DFT results

According to PBE0, Ta2O5 (Cmmm) has a computed widest gap near the Fermi level of 4.289 eV and a computed gap between filled and empty levels of 4.289 eV. In the lab, Ta2O5 (phase not stated) shows a band gap of 4.0 eV (n-type). According to HSE06@PBE, willemite-II Si3N4 has a computed widest gap near the Fermi level of 5.556 eV and a computed gap between filled and empty levels of 5.556 eV. Experimentally, Si3N4 (amorphous) has a band gap of 5.0 eV (stoichiometric).